{"compound": "rhombohedral Sn2Si3Ge5", "space_group": "R3m, rhombohedral", "system": "point defect C_{Ge} (site 4 of 5), doped with 20% carbon", "method": "GGA-PBE", "calculated ε(lowest unoccupied) − ε(highest occupied) [eV]": 0.000}
{"compound": "B2 AlPt", "space_group": "Pm-3m", "system": "(110) surface, 10.8 Å film", "method": "GGA-PBEsol", "mean nearest-neighbour (NN) spacing [Å]": 2.587, "extent of the slab's atomic coordinates along the surface normal [Å]": 8.755, "smallest interatomic separation [Å]": 2.531}
{"compound": "monoclinic Zn5S3Se2", "space_group": "Cm, monoclinic", "system": "neutral point defect v_{Zn} (site 5 of 5), 30-atom cell, chemical potentials of the pure elements", "method": "GGA-PBE", "formation energy [eV]": 3.85}
{"compound": "Rh2S3", "system": "slab model of the (0001) surface, around 8 Å in thickness", "method": "rSCAN", "ionization energy [eV]": 5.33}
{"compound": "C40 WSi2", "system": "(0001) surface, 11.1 Å thick film", "method": "r2SCAN meta-GGA", "work function [eV]": 4.32, "expt.": "WSi2 (I4/mmm): work function 4.62 eV"}
{"compound": "L12 Ir3Ta", "space_group": "Pm-3m, cubic", "method": "DFT-LDA", "DOS near EF (about ±0.4 eV) [states/eV per atom]": 0.439}
{"compound": "tetragonal CrMgO4", "space_group": "I4_1/amd, tetragonal", "system": "(110) surface, 7.0 Å thick film", "method": "r2SCAN meta-GGA", "remark": "doubtful", "CBM depth below vacuum [eV]": 5.93}
{"compound": "α-cristobalite-like CO2", "system": "(100) surface, 6.1 Å thick film", "method": "HSE06@PBE", "ionization energy [eV]": 10.80}